Calculated properties

Crystal & Space group & Case & Functional & Remark & Principal value of A(⁶³Cu) closest to zero [MHz] & ⁶³Cu principal hyperfine coupling constant (intermediate in magnitude) [MHz] & Principal value of A(⁶³Cu) with the largest magnitude [MHz] & ⁶³Cu Fermi contact term due to core polarisation [MHz] \\
\hline
α-quartz SiO2 & P3221 & B on Si's site next to interstitial Cu, charge +1, spin 1/2, about C1 symmetry, nucleus: Cu with 3 O at 1.84 to 2.00 Å and 1 B at 2.53 Å, part of the defect and with the most spin & hybrid DFT (HSE06) & transition-metal guests' couplings missed their lab check; much of the isotropic part may be the PAW potential's error; the orbital term is left out, and may be large & 54.0 & 482 & -527 & -228 \\
4H-SiC & - & substitutional copper on the silicon site, 4H polytype, charge 0, spin 3/2, on the hexagonal site of Si, about C3v symmetry, nucleus: Cu with 4 C at 2.01 to 2.02 Å, part of the defect and with the most spin & hybrid DFT (HSE06) & transition-metal guests' couplings missed their lab check; much of the isotropic part may be the PAW potential's error; the orbital term is left out, and may be large & -158 & -159 & -159 & -42.2 \\
monoclinic ZrO$_2$ & #14 & substitutional copper on the zirconium site, charge 0, spin 1/2, about C1 symmetry, nucleus: Cu with 4 O at 1.81 to 1.89 Å, part of the defect, 3.07 Å from the atom with the most spin & hybrid DFT (HSE06) & transition-metal guests' couplings missed their lab check & -0.69 & -7.71 & -8.02 & 0.31 \\
α-Al2O3 & R-3c & Cu on Al's site, charge -1, spin 1/2, about C1 symmetry, nucleus: Cu with 6 O at 1.92 to 2.16 Å, part of the defect and with the most spin & hybrid DFT (HSE06) & transition-metal guests' couplings missed their lab check; much of the isotropic part may be the PAW potential's error; the orbital term is left out, and may be large & 365 & -489 & -601 & -243 \\
wurtzite ZnO & - & substitutional copper on the zinc site paired with substitutional fluorine on the oxygen site, charge +1, spin 1/2, about Cs symmetry, nucleus: Cu with 3 O at 1.87 to 1.90 Å, part of the defect and with the most spin & hybrid DFT (HSE06) & transition-metal guests' couplings missed their lab check; much of the isotropic part may be the PAW potential's error; the orbital term is left out, and may be large & 16.5 & 59.7 & -804 & -230 \\